Computed values

Crystal & Space group & Functional & Shear modulus [GPa] & Young's modulus [GPa] & expt. \\
\hline
LaBiHf$_{2}$O$_{7}$ & P4$_{3}$ & r2SCAN & 77 & 194 & - \\
CuNi2O3 & C2/m & r²SCAN+U+rVV10 & 83 & 218 & - \\
KNa$_{11}$Al$_{4}$F$_{24}$ & R3 & r2SCAN & 26 & 66 & - \\
Sr2Fe2O5 & Pbam & r2SCAN & 59 & 154 & - \\
copper monoselenide & P-3m1 & r2SCAN & 23 & 64 & - \\
Mg$_{4}$ZnSe$_{5}$ & R3m & r²SCAN+rVV10 & 19 & 50 & - \\
Al$_{6}$Ge$_{4}$O$_{15}$ & R3 & r2SCAN & 82 & 209 & - \\
TiVB$_{2}$ & Amm2 & r2SCAN & 215 & 500 & - \\
potassium iodide & P6$_{3}$/mmc & r2SCAN & 6 & 16 & KI (Fm-3m): shear modulus 6.21 GPa, Young's modulus 14 GPa \\
BaMg$_{3}$GeN$_{4}$ & Cm & r2SCAN & 75 & 184 & - \\
V$_{2}$BrClF$_{4}$ & P2/m & r²SCAN+U+rVV10 & 15 & 41 & - \\
AlIrSe$_{3}$ & Pnma & r²SCAN+rVV10 & 21 & 53 & - \\
AlRe$_{2}$O$_{6}$ & P4$_{2}$/mnm & r2SCAN & 140 & 360 & - \\
NaPTeO$_{5}$ & P-1 & r²SCAN+rVV10 & 31 & 76 & - \\
Li$_{2}$AlNbO$_{4}$ & P6$_{3}$/mmc & r2SCAN & 111 & 271 & - \\
LiTiAlB6 & P6mm & r2SCAN & 128 & 302 & - \\
La$_{2}$CoIrB$_{2}$ & P2$_{1}$ & r2SCAN & 33 & 89 & - \\
CaLaO(O$_{2}$)F & Cm & r2SCAN & 38 & 101 & - \\
BeGaNS & R3m & r2SCAN & 88 & 219 & - \\
delafossite copper gallium oxide & - & r²SCAN+D4 & 67 & 179 & - \\
YHfPd$_{6}$ & Fm-3m & r2SCAN & 79 & 206 & - \\
Ca$_{9}$FeO$_{10}$ & C2/m & r²SCAN+U & 79 & 195 & - \\
PtSnO$_{4}$ & P2/m & r2SCAN & 92 & 242 & - \\
LaOSe & I4$_{1}$/acd & r2SCAN & 41 & 107 & - \\
Pt$_{5}$Te$_{6}$ & R-3m & r²SCAN+D4 & 31 & 80 & - \\
GaSiPSe & R3m & r²SCAN+rVV10 & 25 & 62 & - \\
CrTiNbO$_{6}$ & P3 & r2SCAN & 124 & 306 & - \\
Be4S5 & C2/c & r2SCAN & 55 & 136 & - \\
vanadium monoxide & Pmmn & r²SCAN+U & 105 & 264 & - \\
Mo$_{9}$Si$_{7}$ & I-42m & r2SCAN & 115 & 297 & - \\
V$_{3}$BN & Cmcm & r2SCAN & 154 & 383 & - \\
Ba3LaSi4 & Pmm2 & r2SCAN & 21 & 53 & - \\